DFT results

AuSb2Se [Pmmm] | r2SCAN | calculated band gap: 0.00 eV
Cm4Po3S4 [C2/m] | HSE06 | calculated band gap: 1.70 eV